Calculated properties

crystal; system; theory; remark; result
H-terminated Si(100)-(2×1) with one H per dimer atom; reaction Si-H* + BCl3 → Si-BCl2* + HCl (ligand exchange on a hydrogen-ended surface), 1.18 nm² surface cell; transition-state theory on RPBE//r2SCAN+rVV10; not checked against measurements; "log10 of the rate of crossing the barrier in s⁻¹ (from the gas at 1 Torr, per free site, 100 °C) -24.6; log10 of the rate of crossing the barrier in s⁻¹ (from the gas at 1 Torr, per free site, 200 °C) -19.0; log10 of the rate of crossing the barrier in s⁻¹ (from the gas at 1 Torr, per free site, 300 °C) -15.3; log10 of the rate of crossing the barrier in s⁻¹ (from the gas at 1 Torr, per free site, 400 °C) -12.7"
α-cristobalite SiO2(101) with 2.4 OSiMe3 and 2.4 OH per nm²; etch step (*O)Si(CH3)3 + COF2(g) → (*O)SiF(CH3)2 + CH3(COF)(g) (COF2 replacing CH3), 1.63 nm² cell; transition-state theory on RPBE//r2SCAN+rVV10; "r2SCAN+rVV10 missed its lab check on barriers; the saddle may be that of another motion"; "log10 of the rate of crossing the barrier in s⁻¹ (from the gas at 1 Torr, per free site, 25 °C) -33.4; log10 of the rate of crossing the barrier in s⁻¹ (from the gas at 1 Torr, per free site, 250 °C) -19.0; log10 of the rate of crossing the barrier in s⁻¹ (from the gas at 1 Torr, per free site, 600 °C) -11.1"
Si(001)-(2×1):H; "reaction BCl3(g) + H* → BCl2* + HCl(g) (exchange with a surface group; the two bonds swap partners) at a surface Ge atom next to Ge, 2.36 nm² surface cell"; transition-state theory on ωB97M-V//r2SCAN+rVV10 with a CCSD(T) cluster correction; not checked against measurements; "log10 of the rate of crossing the barrier in s⁻¹ (from the gas at 1 Torr, per free site, 400 °C) -7.8; log10 of the rate of crossing the barrier in s⁻¹ (from the gas at 1 Torr, per free site, 600 °C) -5.4; log10 of the rate of crossing the barrier in s⁻¹ (from the gas at 1 Torr, per free site, 800 °C) -3.8; log10 of the rate of crossing the barrier in s⁻¹ (from the gas at 1 Torr, per free site, 1000 °C) -2.7; log10 of the rate constant of crossing the barrier in s⁻¹ (from the adsorbed state, 400 °C) 0.6; log10 of the rate constant of crossing the barrier in s⁻¹ (from the adsorbed state, 600 °C) 3.3"
β-Si3N4(0001) with 6.0 NH2 and 6.0 NH per nm²; "etch step (*N)2SiF2 + FNO(g) → (*N)SiF3 + *N(NO) (FNO breaking the Si-N back bond; once the site has reacted with 1 HF; the site also has a dative bond to *NH2), 1.50 nm² cell"; transition-state theory on r2SCAN+rVV10; "this method missed its lab check on barriers; a lower path may exist"; "log10 of the rate of crossing the barrier in s⁻¹ (from the gas at 1 Torr, per free site, 25 °C) -0.8; log10 of the rate of crossing the barrier in s⁻¹ (from the gas at 1 Torr, per free site, 250 °C) -0.5; log10 of the rate of crossing the barrier in s⁻¹ (from the gas at 1 Torr, per free site, 600 °C) -0.2; log10 of the rate constant of crossing the barrier in s⁻¹ (from the adsorbed state, 25 °C) 2.7; log10 of the rate constant of crossing the barrier in s⁻¹ (from the adsorbed state, 250 °C) 6.0; log10 of the rate constant of crossing the barrier in s⁻¹ (from the adsorbed state, 600 °C) 7.7"
hydrogen-terminated germanium (111) with one Ge-H bond per top-layer atom; etch step (*Ge)3GeH + H2O(g) → (*Ge)3Ge(OH) + H2(g) (H2O replacing H), 1.25 nm² surface cell; transition-state theory on r2SCAN+rVV10; this method missed its lab check on barriers; "log10 of the rate of crossing the barrier in s⁻¹ (from the gas at 1 Torr, per free site, 25 °C) -22.8; log10 of the rate of crossing the barrier in s⁻¹ (from the gas at 1 Torr, per free site, 250 °C) -11.8; log10 of the rate of crossing the barrier in s⁻¹ (from the gas at 1 Torr, per free site, 600 °C) -5.8; log10 of the rate constant of crossing the barrier in s⁻¹ (from the adsorbed state, 25 °C) -16.6"